DFT results

According to DFT-PBE, ordered Ta1.5Nb0.5O5 (Pm) has an alloy formation enthalpy from the Pbam parent compounds Ta2O5 and Nb2O5 of 0.828 meV per atom.